amorphous InGaZnO4, In atom (neighbours O at 2.03, 2.09, 2.11, 2.22 and 2.26 Å; nearest metal Zn at 3.07 Å; 2.07 Å from the defect) at an O vacancy (charge +2; the missing O was bonded to 3 In; nearest metals In at 2.1 Å, In at 2.2 Å, In at 2.2 Å, Zn at 3.0 Å and In at 3.2 Å) | HSE06 ΔSCF on r²SCAN geometries (remark: not checked against measurements; a learned potential made the glass; without the cell's charged background, about 0.2 eV higher per unit of positive charge) | In 3d binding energy relative to the average for indium in the defect-free film: 0.30 eV
amorphous In-Ga-Zn-O (In:Ga:Zn = 2:1:1), In atom (with a share of the trapped electrons; neighbours O at 2.10, 2.27 and 2.53 Å; nearest metal Zn at 2.60 Å; 3.08 Å from the defect) at interstitial H (charge -1; as a hydroxyl; nearest metals In at 2.6 Å, In at 2.6 Å, Ga at 2.6 Å, In at 3.0 Å and In at 3.1 Å) | LAK ΔSCF on r²SCAN geometries (remark: not checked against measurements; a learned potential made the glass; it may ionize in a larger cell; metals trap two of the electrons, and in HSE06 such forms are almost never as stable as charge +1; includes a lasting rearrangement of the glass; without the cell's charged background, about 0.2 eV higher per unit of positive charge) | In 3d binding energy relative to the average for indium in the defect-free film: -0.49 eV
amorphous indium gallium oxide with an atomic In:Ga ratio of 3:1, In atom (neighbours O at 2.03, 2.08, 2.11, 2.12 and 2.31 Å; nearest metal In at 3.19 Å; 2.42 Å from the defect) at an O vacancy (charge +2; the missing O was bonded to 4 In; nearest metals In at 2.4 Å, In at 2.5 Å, In at 2.6 Å, In at 3.1 Å and In at 3.2 Å) | r²SCAN ΔSCF (remark: not checked against measurements; a learned potential made the glass; includes a lasting rearrangement of the glass; without the cell's charged background, about 0.2 eV higher per unit of positive charge) | In 3d binding energy relative to the average for indium in the defect-free film: -0.03 eV
In2O3 in the amorphous state, In atom (neighbours O at 2.04, 2.10, 2.13 and 2.25 Å; nearest metal In at 3.13 Å; 3.85 Å from the defect) at an O vacancy (charge +2; the missing O was bonded to 4 In; nearest metals In at 2.1 Å, In at 2.2 Å, In at 2.3 Å, In at 2.7 Å and In at 3.5 Å) | LAK ΔSCF on r²SCAN geometries (remark: not checked against measurements; a learned potential made the glass; the structure isn't a minimum in HSE06; includes a lasting rearrangement of the glass; without the cell's charged background, about 0.2 eV higher per unit of positive charge) | In 3d binding energy relative to the average for indium in the defect-free film: 0.57 eV
amorphous In-Ga-Zn-O (In:Ga:Zn = 5:1:3), In atom (with a share of the trapped electrons; neighbours O at 2.08, 2.10 and 2.20 Å; nearest metal Zn at 2.64 Å; 3.13 Å from the defect) at interstitial H (charge -1; as a hydroxyl; nearest metals Ga at 2.4 Å, Ga at 2.5 Å, In at 2.6 Å, Zn at 3.0 Å and In at 3.1 Å) | LAK ΔSCF on r²SCAN geometries (remark: not checked against measurements; a learned potential made the glass; it may ionize in a larger cell; metals trap two of the electrons, and in HSE06 such forms are almost never as stable as charge +1; includes a lasting rearrangement of the glass; without the cell's charged background, about 0.2 eV higher per unit of positive charge) | In 3d binding energy relative to the average for indium in the defect-free film: -0.73 eV
amorphous In-Ga-Zn oxide (In:Ga:Zn = 10:1:1), metal atom (of those within 4 Å) whose 1s level changes most at interstitial H (charge +1) | LAK ΔSCF on r²SCAN geometries (remark: not checked against measurements; a learned potential made the glass; without the cell's charged background, about 0.2 eV higher per unit of positive charge; some sites aren't minima in HSE06; some sites include a lasting rearrangement of the glass) | In 3d core-level shift (CLS) averaged over 10 In sites and referenced to the mean In binding energy in the defect-free film: 0.19 eV | lower end of the range of In 3d binding-energy shifts ΔE_b at 10 In sites (zero at the In mean of the film without defects): -0.31 eV | E_b(In 3d, highest of 10 In sites) − E_b(In 3d, defect-free film mean): 0.59 eV | average In 3d binding energy shift of the 3 In atoms coordinated by 5 O, with respect to the In average in the defect-free film: 0.33 eV | average In 3d binding energy shift of the 6 In atoms coordinated by 6 O, with respect to the In average in the defect-free film: 0.11 eV
amorphous In-Ga-Zn oxide (In:Ga:Zn = 1:1:2), metal with a share of the trapped electrons at an O vacancy holding one H (charge -1; with two electrons trapped on metals) | r²SCAN ΔSCF (remark: not checked against measurements; a learned potential made the glass; without the cell's charged background, about 0.2 eV higher per unit of positive charge; most sites may ionize in a larger cell; most sites include a lasting rearrangement of the glass; most sites are probably less stable than at charge +1) | In 3d core-level shift (CLS) averaged over 14 In sites and referenced to the mean In binding energy in the defect-free film: -0.35 eV | lower end of the range of In 3d binding-energy shifts ΔE_b at 14 In sites (zero at the In mean of the film without defects): -0.72 eV | E_b(In 3d, highest of 14 In sites) − E_b(In 3d, defect-free film mean): 0.00 eV | average In 3d binding energy shift of the 3 In atoms coordinated by 3 O, with respect to the In average in the defect-free film: -0.13 eV | average In 3d binding energy shift of the 9 In atoms coordinated by 4 O, with respect to the In average in the defect-free film: -0.45 eV
amorphous In-Ga-Zn-O (In:Ga:Zn = 3:2:1), In atom (neighbours O at 2.07, 2.10, 2.11, 2.13 and 2.34 Å; nearest metal Zn at 2.94 Å; 2.56 Å from the defect) at interstitial H (charge +1; as a hydroxyl; nearest metals In at 2.6 Å, Ga at 2.6 Å, In at 2.8 Å, In at 3.1 Å and In at 3.1 Å) | LAK ΔSCF on r²SCAN geometries (remark: not checked against measurements; a learned potential made the glass; includes a lasting rearrangement of the glass; without the cell's charged background, about 0.2 eV higher per unit of positive charge) | In 3d binding energy relative to the average for indium in the defect-free film: 0.05 eV
amorphous indium zinc oxide with an atomic In:Zn ratio of 1:1, In atom (with a share of the trapped electrons; neighbours O at 2.06, 2.23, 2.24 and 2.26 Å; nearest metal Zn at 2.73 Å; 4.39 Å from the defect) at interstitial H (charge -1; as a hydroxyl; nearest metals Zn at 2.4 Å, Zn at 2.5 Å, In at 2.5 Å, In at 2.6 Å and In at 2.7 Å) | LAK ΔSCF on r²SCAN geometries (remark: not checked against measurements; a learned potential made the glass; it may ionize in a larger cell; metals trap two of the electrons, and in HSE06 such forms are almost never as stable as charge +1; includes a lasting rearrangement of the glass; without the cell's charged background, about 0.2 eV higher per unit of positive charge) | In 3d binding energy relative to the average for indium in the defect-free film: -0.55 eV
amorphous indium gallium oxide with an atomic In:Ga ratio of 1:2, In atom (with a share of the trapped electrons; neighbours O at 2.13, 2.24 and 2.28 Å; nearest metal In at 2.94 Å; 1.91 Å from the defect) at an O vacancy (charge 0; the missing O was bonded to 4 In; nearest metals In at 1.9 Å, In at 2.1 Å, In at 2.2 Å, Ga at 3.3 Å and In at 3.6 Å) | r²SCAN ΔSCF (remark: not checked against measurements; a learned potential made the glass) | In 3d binding energy relative to the average for indium in the defect-free film: 0.01 eV
amorphous In-Ga-Zn-O (In:Ga:Zn = 3:1:2), In atom (with a share of the trapped electrons; neighbours O at 2.23, 2.34, 2.36 and 2.60 Å; nearest metal In at 3.09 Å; 1.5 Å from the defect) at an O vacancy holding one H (charge -1; as H on metal; the missing O was bonded to 3 In; nearest metals In at 1.5 Å, In at 2.2 Å, Ga at 2.5 Å, In at 2.7 Å and In at 3.5 Å) | r²SCAN ΔSCF (remark: not checked against measurements; a learned potential made the glass; it may ionize in a larger cell; metals trap two of the electrons, and in HSE06 such forms are almost never as stable as charge +1; includes a lasting rearrangement of the glass; without the cell's charged background, about 0.2 eV higher per unit of positive charge) | In 3d binding energy relative to the average for indium in the defect-free film: -0.31 eV
amorphous indium gallium oxide with an atomic In:Ga ratio of 2:1, In atom (with a share of the trapped electrons; neighbours O at 2.08, 2.10 and 2.12 Å; nearest metal In at 2.90 Å; 3.64 Å from the defect) at interstitial H (charge -1; as a hydroxyl; nearest metals Ga at 2.3 Å, In at 2.6 Å, Ga at 2.7 Å, In at 3.0 Å and Ga at 3.5 Å) | LAK ΔSCF on r²SCAN geometries (remark: not checked against measurements; a learned potential made the glass; it may ionize in a larger cell; metals trap two of the electrons, and in HSE06 such forms are almost never as stable as charge +1; includes a lasting rearrangement of the glass; without the cell's charged background, about 0.2 eV higher per unit of positive charge) | In 3d binding energy relative to the average for indium in the defect-free film: -1.04 eV